DFT results

When the band of the bend of CH bonded to two C and Ru (the 2nd highest in wavenumber of 6 such; one mode per cell) at the reacting site before the step O-Ru(C5H5)(CO)2* + H2O → O-Ru(OH)(CO)2* + CpH (earlier: RuCpEt(CO)2 binds at O-H and loses Et as C2H6) on α-cristobalite SiO2(101) with 4.9 single silanols per nm² (1.6 nm² cell) is calculated with rev-vdW-DF2 (remark: not checked against measurements), the integrated IR absorption intensity per cell, polarised along the surface normal is 0.0 km/mol.